Calculated properties

| formula | symmetry | theory | remark | result |
|---|---|---|---|---|
| MgZnSe2 | P3m1 | r2SCAN+rVV10 | - | computed direct gap Eg^dir 2.24 eV |
| ErAgTe2 | P-421m | r2SCAN+rVV10 | 4f levels left out | computed direct gap Eg^dir 1.09 eV; computed Eg (with SOC) 0.98 eV; computed spin-orbit-corrected direct band-gap energy 1.02 eV |
| trigonal K₃HoV₂O₈ | P3̄m1 | r2SCAN | 4f levels left out | computed direct gap Eg^dir 3.91 eV |
| rhombohedral Li₆UO₆ | R3̄m | r2SCAN | - | computed direct gap Eg^dir 2.39 eV; computed Eg (with SOC) 2.03 eV |
| KMnCl3 | P4/mbm | r2SCAN+U | - | computed direct gap Eg^dir 4.66 eV |